First-principles data

With HSE, we obtain for orthorhombic Pt-Au compound PtAu₅ in Cmmm, orthorhombic (under biaxial strain of -3.6% in the (100) plane) (remark: without LO-TO splitting) a highest zone-center phonon frequency of 167 cm⁻¹.

Experimentally, HfSiO4 (zircon type (hafnon), I41/amd) at ambient pressure has a = 6.573 Å (synthetic) and a density of 6.97 g/cm³ (synthetic). Calculations on hafnon (HfSiO₄) (at p = 5 GPa) with r²SCAN yield a lattice constant a of 6.507 Å, a lattice constant c of 5.937 Å, a density of 7.149 g/cm³, a mean distance to the nearest neighbour of 1.694 Å, a shortest distance from O to its first shell of neighbours of 1.616 Å and a longest distance from O to its first shell of neighbours of 1.616 Å.